Computed values

Compound, Symmetry, Theory, Energy of formation [eV/atom]
Sc2Si2S7, C2/m, r2SCAN, -1.25